| crystal | system | theory | remark | result |
|---|---|---|---|---|
| a free-standing (001) film of 6 cation layers cut from polar orthorhombic (Pca21) ZrO2 | polar axis c, with 2 HF taken up on each face per 27 Å² cell, faces named by its polarization as cut | r2SCAN+rVV10 | not checked against measurements; the film left that phase as it relaxed, and what it became depends on the search; sensitive to the arrangement of H; the k-mesh can miss a band edge | ionisation energy of the positively polarised face 6.72 eV; IP (P⁻ surface) 6.72 eV; depth of the conduction band minimum below the vacuum level of the positive polar face 2.18 eV; electron affinity (negative polarization face) 2.18 eV; computed bandgap (counting any surface states) 4.54 eV |
| substrate-free HfO2 film with a thickness of 8 cation layers, cut parallel to the (011) plane of the polar Pca21 crystal | polar direction c, 37 Å² surface cell with 2 H⁺ attached to the negative face and 2 OH⁻ to the positive face | HSE06 on r2SCAN+rVV10 geometries | this method missed its lab check; it may have no barrier to the lower form; sensitive to the arrangement of H; only metastable; the k-mesh can miss a band edge | ionization energy (IE) from the bulk VBM at the face with positive polarization charge 6.80 eV; ionisation energy from the bulk band edge (polarisation's negative face) 6.04 eV |